Within r²SCAN+rVV10, the etch step (*O)2SiCl2 + HCl(g) → (*O)SiCl3 + *OH (HCl breaking the Si-O back bond) on low-quartz SiO₂ (0001) surface covered with geminal silanols at 9.7 OH groups per nm² (periodic slab with a lateral area of 1.44 nm²) (remark: not checked against measurements) is found to have a binding energy of the reactant to the surface (negative if bound) of -0.30 eV, an energy of the product state with respect to the non-interacting reactants of 0.86 eV and a reaction energy from separated reactants to product at the most favorable site found of 0.15 eV.